First-principles data

crystal & symmetry & method & calculated minimum direct band gap [eV] & calculated band gap in the presence of spin-orbit coupling [eV] & calculated minimum direct band gap with spin-orbit coupling [eV] \\
\hline
Pb4 S4 Sn1 Te1 & R3m, No. 160 & HSE06 hybrid DFT & 0.65 & 0.20 & 0.22 \\